DFT results

Task: estimate the r2SCAN result for CaP₃ (P1̄).
Answer: percentage lattice strain Δa/a at 1% volume dilatation 0.23, axial strain ε_b (%) at a volume strain of 1% 0.52 and % change in c per 1% change in cell volume 0.31

Q: What does r2SCAN give for AlB2-type YB2 (P6/mmm)?
A: The percentage lattice strain Δa/a at 1% volume dilatation is 0.34 and the % change in c per 1% change in cell volume is 0.32.

Q: What does r2SCAN give for AgRuO₃ (R3̄)?
A: The percentage lattice strain Δa/a at 1% volume dilatation is 0.14 and the % change in c per 1% change in cell volume is 0.72.

Q: What does r2SCAN give for Ta₃Se₄ (P6₃/m)?
A: The percentage lattice strain Δa/a at 1% volume dilatation is 0.46 and the % change in c per 1% change in cell volume is 0.09.

Task: estimate the r2SCAN result for Y₃GaO₆ (Cmc2₁).
Answer: percentage lattice strain Δa/a at 1% volume dilatation 0.35, axial strain ε_b (%) at a volume strain of 1% 0.39 and % change in c per 1% change in cell volume 0.26

Task: estimate the r2SCAN result for MgB₇ (Imma).
Answer: percentage lattice strain Δa/a at 1% volume dilatation 0.27, axial strain ε_b (%) at a volume strain of 1% 0.40 and % change in c per 1% change in cell volume 0.33

Task: estimate the r2SCAN result for MnGa₂Se₄ (I4̄2m).
Answer: percentage lattice strain Δa/a at 1% volume dilatation 0.25 and % change in c per 1% change in cell volume 0.49

Q: What does r2SCAN give for LaFe4Al8 (I4/mmm)?
A: The percentage lattice strain Δa/a at 1% volume dilatation is 0.33 and the % change in c per 1% change in cell volume is 0.33.

Task: estimate the r2SCAN result for Ni₆Si₂B (P6̄2m).
Answer: percentage lattice strain Δa/a at 1% volume dilatation 0.20 and % change in c per 1% change in cell volume 0.59

Task: estimate the r2SCAN+U result for olivine FePO4 (Pnma).
Answer: percentage lattice strain Δa/a at 1% volume dilatation 0.26, axial strain ε_b (%) at a volume strain of 1% 0.39 and % change in c per 1% change in cell volume 0.35

Q: What does r2SCAN give for Zr3GeO (Cmcm)?
A: The percentage lattice strain Δa/a at 1% volume dilatation is 0.31, the axial strain ε_b (%) at a volume strain of 1% is 0.44 and the % change in c per 1% change in cell volume is 0.24.

Q: What does r2SCAN give for ScTiO (P4/nmm) (remark: In frozen waves, with the same functional and other k-points, the mode nearest to the one at 277 cm⁻¹ lies at 264, so that frequency is doubtful)?
A: The percentage lattice strain Δa/a at 1% volume dilatation is 0.35 and the % change in c per 1% change in cell volume is 0.29.

Task: estimate the r2SCAN+rVV10 result for Bi₄Se₃S₃ (Pmc2₁).
Answer: percentage lattice strain Δa/a at 1% volume dilatation 0.13, axial strain ε_b (%) at a volume strain of 1% 0.25 and % change in c per 1% change in cell volume 0.61

Q: What does r2SCAN give for BaPdTeO₆ (P312)?
A: The percentage lattice strain Δa/a at 1% volume dilatation is 0.22 and the % change in c per 1% change in cell volume is 0.57.

Q: What does r2SCAN+rVV10 give for Mg₂CdZn₂Se₅ (Imm2)?
A: The percentage lattice strain Δa/a at 1% volume dilatation is 0.36, the axial strain ε_b (%) at a volume strain of 1% is 0.35 and the % change in c per 1% change in cell volume is 0.29.

Task: estimate the r2SCAN result for hafnon (HfSiO₄).
Answer: percentage lattice strain Δa/a at 1% volume dilatation 0.39 and % change in c per 1% change in cell volume 0.22